First-principles data

| Compound | Symmetry | Case | Functional | Remark | E_surf [J/m2] |
|---|---|---|---|---|---|
| scandium zirconium nitride ScZr2N3 | P-3m1 | (10-13) slab | DFT-r2SCAN | - | 1.97 |
| tantalum nickel germanide Ta2Ni3Ge | P6_3/mmc | (11-23) slab | DFT-r2SCAN | - | 2.60 |
| zirconium thallium oxide Zr3TlO | Cmcm | (130) slab | DFT-r2SCAN | - | 1.35 |
| YUPd6 intermetallic | P4/mmm | (111) slab | DFT-r2SCAN | - | 1.66 |
| ScNiRu intermetallic | Imma | (103) slab, without spin polarization | DFT-r2SCAN | - | 2.22 |
| antimony thiophosphate (SbPS4) | P-1 | (013) slab | r2SCAN+rVV10 | - | 0.13 |
| lutetium iron boride LuFe4B | P6/mmm | (21-30) slab | DFT-r2SCAN | - | 2.40 |
| Al3BN4 (11-1) surface | Cm | - | DFT-r2SCAN | - | 1.91 |
| silver tin selenide Ag2SnSe3 | Cc | (11-2) slab | r2SCAN+rVV10 | perhaps lowered by a distortion | 0.44 |
| Cu2ZnSiTe2S2 (001) surface | C2 | - | DFT-r2SCAN | - | 0.44 |
| RuTe7Se32 (110) surface | P1 | - | r2SCAN+rVV10 | - | 0.19 |
| Ni2Rh3 intermetallic | C2/m | (20-1) slab | DFT-r2SCAN | - | 2.54 |